First-principles data

Formula & System & Functional & Remark & Result \\
\hline
an O vacancy near the interface of SiO2 on the polar faces of 4H-SiC & 5.2 Å into the amorphous SiO2 from interface 1, the Si face, (0001), of 4H-SiC against SiO2, total charge 0, reaction: Si-Si + NH3 → Si-NH2 + H-Si & HSE06 & one path at one site in one model; an end point may not be fully relaxed; not checked against measurements & transition-state energy, E$_{TS}$, with the bare neutral site and NH$_3$ in the gas phase as the energy zero 1.03 eV; E$_{FS}$ − E(site⁰) − E(NH$_3$, gas) -1.26 eV \\
bare W(110) & band of the skeletal bend at C bonded to O and three W (mixed with the W-C stretch of C bonded to O and three W; skeletal bend at W bonded to C, O and 10 W; one mode per cell) at the reacting site after the step Ru(dmbd)(CO)3 → Ru(dmbd)(CO)2* + CO* (dmbd = 2,3-dimethylbutadiene), 1.1 nm² cell & PBEsol & not checked against measurements; the product may have lower forms & IR intensity per cell from the dynamic dipole normal to the surface 0.0 km/mol \\